First-principles data

Q: What does r2SCAN+rVV10 give for Ruddlesden–Popper Cs2SnI2Cl2?
A: The distance to the next valence band is 1.62 eV.

Q: What does HSE06 give for MnAmO3 (manganese americium oxide) (space group Pnma, orthorhombic)?
A: The sizes of the largest moments within atomic spheres (Am) is 5.42 μB and the sizes of the largest moments within atomic spheres (Mn) is 3.32 μB.

Q: What does r2SCAN shifted to the HSE06 gap give for KBi2CuS4 (potassium bismuth copper sulfide) (space group Cmc21, orthorhombic)?
A: The refractive index at long wavelengths is 3.06, the electronic permittivity is 9.36, the refractive index at 589 nm is 3.59, the birefringence at long wavelengths is 0.135, the birefringence at 589 nm is 0.244 and the onset of direct absorption at 1 per μm is 1.68 eV.

Task: estimate the r²SCAN result for Mg5Cu2Ga5 (space group C2/m).
Answer: nearest neighbours (Cu–Ga) 2.44 Å, nearest neighbours (Ga–Ga) 2.56 Å and nearest neighbours (Mg–Cu) 2.76 Å

Q: What does r²SCAN give for V3Cr3Ge2 (vanadium chromium germanide) (space group R32, rhombohedral)?
A: The formation energy is -0.2 eV/atom.

Q: What does r²SCAN give for Sc3Mn2RhSi3 (space group Amm2)?
A: The elastic constant (C44) is 79.7 GPa, the elastic constant (C55) is 96.8 GPa and the elastic constant (C66) is 93.1 GPa.

Q: What does r²SCAN give for KIn3 (space group Cmcm)?
A: The theoretical band gap is 0.0 eV.

Q: What does r2SCAN+rVV10 give for NbOF3 (space group P-1, triclinic)?
A: The theoretical band gap is 4.4 eV.

Q: What does r²SCAN give for AgPaS3 (silver protactinium sulfide) (space group Pmc21, orthorhombic)?
A: The interband ε2 (3 eV) is 6.7 and the interband ε2 (5 eV) is 7.3.

Task: estimate the r2SCAN shifted to the HSE06 gap result for InCrO4F (space group C2/m, monoclinic).
Answer: refractive index at 589 nm (perpendicular to the bc plane) 1.96, refractive index at 589 nm (along c) 1.99 and refractive index at 589 nm (along b) 2.03

Task: estimate the r2SCAN+rVV10 result for K2BaUSe4 (potassium barium uranium selenide) (space group P2/m, monoclinic).
Answer: magnetisation 0.090 T

Task: estimate the r²SCAN result for the Zr-Pd-Au compound ZrPd14Au (space group P4/mmm, tetragonal).
Answer: states at the Fermi level 1.08 per eV per atom

Task: estimate the r²SCAN result for monoclinic Li2ZrO3.
Answer: electron density of states mass 0.94 m_e, effective density of conduction states at 300 K 2.3e+19 per cm³, distance to the next conduction band 1.10 eV, hole mass 2.3 m_e, hole density of states mass 3.0 m_e and effective density of valence states at 300 K 1.3e+20 per cm³

Q: What does r2SCAN+rVV10 give for ZrAt2Br (space group Cmcm)?
A: The volume is 38 Å³/atom.

Q: What does r²SCAN give for Rb2CaCu3F12 (rubidium calcium copper fluoride) (space group C2/m, monoclinic)?
A: The formation energy is -2.5 eV/atom.

Q: What does r²SCAN give for the Mg-Zr-Ga compound Mg14ZrGa (space group Amm2, orthorhombic)?
A: The plasma frequency is 3.95 eV, the rms Fermi velocity is 5.26 ×10⁵ m/s, the resistivity times mean free path is 18.2 ×10⁻¹⁶ Ω m², the lowest plasma frequency is 3.56 eV, the highest plasma frequency is 4.15 eV and the resistivity times mean free path along best axis is 17.1 ×10⁻¹⁶ Ω m².